Computed values

| Compound | Symmetry | Method | Result |
|---|---|---|---|
| Cs2U(BO3)2 | R-3m, #166 | r2SCAN+U | calculated least direct gap 1.79 eV; calculated band gap with spin-orbit coupling 1.62 eV |
| Rb2AgSbS4 | P21/c, #14 | HSE06 | calculated least direct gap 2.60 eV; calculated band gap with spin-orbit coupling 2.60 eV; calculated least direct gap with spin-orbit coupling 2.60 eV |
| Tl2CdSnBr6 | R3 | HSE06 | calculated least direct gap 2.95 eV; calculated band gap with spin-orbit coupling 2.39 eV; calculated least direct gap with spin-orbit coupling 2.90 eV |
| potassium actinium neptunium sulfide (K3Ac2NpS6) | C2/m, #12 | HSE06 | calculated least direct gap 2.32 eV |